Calculated properties

## NbCoGa₂ (P4/mmm), -2% strain applied along the [100] axis
MACE-MPA-0 (machine-learned potential) results
remark: without LO-TO splitting
highest-frequency Γ mode without LO–TO splitting: 230 1/cm